First-principles data

With HSE, we obtain for Cu2Ga2SeS3 in C2, #5 a magnetization M of 0.0 Bohr magnetons per atom.
With r2SCANh, we obtain for CaZn15Si16As16P16 in C2, #5 a magnetization M of 0.0 Bohr magnetons per atom.
Calculations on Ag8Hg3Ge4MoO16 in C2 with r²SCAN yield a magnetization M of 0.0 Bohr magnetons per atom.
Calculations on Ag2BeSiTe4 in I-42m, #121 with r2SCAN+rVV10 yield a magnetization M of 0.0 Bohr magnetons per atom.
Calculations on Pr3Ni2Sn7 in Cmmm, #65 with r²SCAN (remark: 4f moments left out) yield a magnetization M of 0.0 Bohr magnetons per atom.
With r2SCAN+U, we obtain for Ca3V2O8 in C2/m, #12 a magnetization M of 0.0 Bohr magnetons per atom.
With HSE06+D3, we obtain for HgCdTe2 in R3m, #160 a magnetization M of 0.0 Bohr magnetons per atom.
With r2SCAN+rVV10, we obtain for In27BiP26 in F-43m, #216 a magnetization M of 0.0 Bohr magnetons per atom.